Computed values

[DFT-r2SCAN] YLuAu6 (Pmm2, no. 25): average bond length from Lu to its 12 closest atoms = 3.011 Å